Computed values

When trigonal PbSi5C4Ge2 (space group P3m1, No. 156) is calculated with DFT-r2SCAN, the N(E) within ~0.4 eV of E_F is 0.139 states/eV per atom.

When orthorhombic ordered Zr0.75Ti1.25N (space group Imm2, No. 44) is calculated with DFT-r2SCAN, the N(E) within ~0.4 eV of E_F is 0.490 states/eV per atom, the highest zone-center phonon frequency of the computed cell is 596.1 cm^-1 and the formation energy referenced to the P42/mnm phases of Zr2N and Ti2N is 46.57 meV per atom.

We ran AM05 on CsCl-type ScRu and found that its N(E) within ~0.4 eV of E_F is 0.923 states/eV per atom.

When trigonal Sn2GeSi9 (space group P3m1, No. 156) is calculated with DFT-r2SCAN, the N(E) within ~0.4 eV of E_F is 0.098 states/eV per atom.

We ran DFT-PBEsol on orthorhombic CaZnGe (space group Cmcm, No. 63) and found that its N(E) within ~0.4 eV of E_F is 0.244 states/eV per atom and its highest zone-center phonon frequency of the computed cell is 239.5 cm^-1.

We ran DFT-r2SCAN on BaAlAs2O8 (space group P-3m1) (on the lattice of BaAlP2O8) and found that its N(E) within ~0.4 eV of E_F is 0.519 states/eV per atom.

We ran DFT-HSE06 on CsCl-type AlRu and found that its N(E) within ~0.4 eV of E_F is 0.595 states/eV per atom.

When BaAgO2 (space group P4/mmm) is calculated with DFT-PBEsol, the N(E) within ~0.4 eV of E_F is 0.222 states/eV per atom.

We ran BEEF-vdW on orthorhombic SrCu2O3 (space group Pmmn, No. 59) (-1.5% [001] uniaxial strain) and found that its N(E) within ~0.4 eV of E_F is 0.328 states/eV per atom, its strain energy E_s is 1.106 meV per atom and its uniaxial stress (+ tensile, − compressive) is -1.403 GPa.

When tetragonal CaAg2In (space group I4/mmm, No. 139) is calculated with DFT-r2SCAN, the N(E) within ~0.4 eV of E_F is 0.397 states/eV per atom.

When cubic Mg4ScAg3 (space group Im-3m, No. 229) is calculated with SCAN, the N(E) within ~0.4 eV of E_F is 0.597 states/eV per atom.

When tetragonal Cu4In (space group I4/m, No. 87) is calculated with DFT-PBEsol, the N(E) within ~0.4 eV of E_F is 0.299 states/eV per atom and the highest zone-center phonon frequency of the computed cell is 205.3 cm^-1.

When hexagonal TiTa2AlC2 (space group P63/mmc, No. 194) is calculated with HISS, the N(E) within ~0.4 eV of E_F is 0.224 states/eV per atom.

When Pt2B (space group I4/mcm) (on the lattice of Co2B) is calculated with DFT-r2SCAN, the N(E) within ~0.4 eV of E_F is 0.296 states/eV per atom and the highest zone-center phonon frequency of the computed cell is 705.8 cm^-1.

We ran DFT-r2SCAN on tetragonal LuScCu4O8 (space group I-4, No. 82) and found that its N(E) within ~0.4 eV of E_F is 0.247 states/eV per atom, its spin polarization P close to the Fermi level is 89.70 %, its highest zone-center phonon frequency of the computed cell is 661.9 cm^-1, its maximum local spin moment is 0.340 Bohr magnetons and its formation energy referenced to the I41/a phases of ScCu2O4 and LuCu2O4 is 1.692 meV per atom.

We ran DFT (LDA) on cubic YSc3Ag4 (space group Im-3m, No. 229) and found that its N(E) within ~0.4 eV of E_F is 0.988 states/eV per atom.